Compound, Functional, Remark, "Shortest B-Cu distance (adsorbate B, surface Cu) [Å]", "Shortest H-Cu distance (adsorbate H, surface Cu) [Å]", "Shortest C-Cu distance (adsorbate C, surface Cu) [Å]", "Shortest O-Cu distance (adsorbate O, surface Cu) [Å]", Maximum B–H bond distance in the adsorbate [Å], B–O bond distance in the adsorbate [Å]
BH2OC(CF3)(CHC(CF3)(O)) adsorbed on Cu(111), rev-vdW-DF2, "some starts fell apart, so it may be short-lived", 2.17, 1.74, 2.07, 2.00, 1.26, 1.40